LaAg$_3$Au(201) surface (P2$_1$/m, No. 11) / DFT (r2SCAN) / work function: 3.67 eV
GdTe$_2$(112) surface (P4/nmm, No. 129) / DFT (r2SCAN) / work function: 4.41 eV
HfPt$_3$(100) surface (Pmmn, No. 59) / DFT (r2SCAN) / work function: 5.01 eV
HfVSi (P4/nmm), (111) surface / DFT (r2SCAN) / work function: 4.42 eV
Cr3C2 (Cmcm), (130) surface / DFT (r2SCAN) / work function: 4.64 eV
Ti$_2$WIn(331) surface (Fm$\bar{3}$m, No. 225) / DFT (r2SCAN) / work function: 4.31 eV
SrPd2Zn3 (P6/mmm), (30-31) surface / DFT (r2SCAN) / work function: 3.42 eV
La4SiO2 (I4/mmm), (101) surface / DFT (r2SCAN) / work function: 2.71 eV
Cr$_2$B(332) surface (I4/mcm, No. 140), ISPIN = 1 / DFT (r2SCAN) / work function: 4.70 eV; vs experiment: Cr2B (phase not stated): work function 2.58 eV (298 K)
ThRhSi$_3$(110) surface (I4mm, No. 107) / DFT (r2SCAN) / work function: 4.00 eV
Hf$_2$ZnSb$_3$(110) surface (P$\bar{4}$m2, No. 115) / DFT (r2SCAN) / work function: 4.46 eV
CaScSb (I4/mmm), (001) surface / r2SCAN+rVV10 / work function: 2.10 eV
Fe$_2$Al$_3$Si(111) surface (Fd$\bar{3}$m, No. 227) / DFT (r2SCAN) / work function: 4.44 eV
L12 Pd$_3$Sn(211) surface / r2SCAN+rVV10 / work function: 4.60 eV
Ru2Pt3 (I4/mmm), (107) surface / DFT (r2SCAN) / work function: 5.35 eV
Ti6O (P-31m), (11-21) surface / DFT (r2SCAN) / work function: 4.02 eV
LaGe (Cmcm), (021) surface / DFT (r2SCAN) / work function: 2.22 eV
Nd$_3$CuGe$_2$(001) surface (Pnma, No. 62) / DFT (r2SCAN) / work function: 3.38 eV
Mn$_2$Ni(012) surface (Pnma, No. 62) / DFT (r2SCAN) / work function: 4.30 eV
AuZnAl (F-43m), (110) surface / DFT (r2SCAN) / work function: 4.46 eV
Mn$_4$FeGa(11$\bar{2}$) surface (C2/m, No. 12) / DFT (r2SCAN) / work function: 4.44 eV
Ag$_3$Al(102) surface (P4/nmm, No. 129) / DFT (r2SCAN) / work function: 4.19 eV
Sc$_2$Ge(210) surface (Pnma, No. 62) / DFT (r2SCAN) / work function: 3.66 eV
Hf$_3$Re(013) surface (Immm, No. 71) / DFT (r2SCAN) / work function: 3.70 eV